Formula	System	Method	Remark	Vacuum-aligned lowest empty level of the slab after reaction and purge of any gaseous product [eV]
α-cristobalite SiO2(101) with a single-silanol surface concentration of 4.9 × 10¹⁴ cm⁻²	reaction Y-O-H* + Sn(NMe2)4 → Y-O-Sn(NMe2)3* + HNMe2 (next cycle's ligand exchange; following O-H* + YCp3 → O-Y(C5H5)2* + CpH and then O-Y(C5H5)2* + H2O → O-Y(C5H5)(OH)* + CpH and then O-Y(C5H5)(OH)* + H2O → O-Y(OH)2* + CpH; the grafted Y is bonded to three O and one OH of the surface), lateral cell size 1.63 nm²	HSE06-D3(BJ)//r2SCAN+rVV10	a surface group had already gained or lost an atom, unlike in the equation; the starting fragment isn't quite the equation's	-1.10